First-principles data

clean Si(001)-2x1, rebonded SB-stepped, reaction AsH2C(CH3)3(g) → AsHC(CH3)3* + H* (dissociative adsorption) at two neighbouring rebonded atoms at a step's foot (bare Si and bare Si), 4.73 nm² surface cell
functional: r2SCAN+rVV10
remark: a structure isn't fully relaxed; the steps were kept buckled, though a level form with spins is lower in some methods
ΔZPE of reaction (separated reactants → product): 0.03 eV